Simulation summary

Experimentally, CoFe (ordered CsCl type, Pm-3m) has an ordered moment of 3.05 μB (for Fe, approximate).
Task: estimate the r²SCAN+rVV10 result for CoFe (space group R-3m, rhombohedral).
Answer: DOS within ~0.2 eV of E_F 0.745 states/eV per atom, average Fermi velocity 3.602 10⁵ m/s, spin polarisation in the vicinity of the Fermi level -66.91 % and maximum local spin moment 2.731 μ_B

Task: estimate the WC result for CdGe2P4Sn (space group Cm, monoclinic).
Answer: DOS within ~0.2 eV of E_F 0.366 states/eV per atom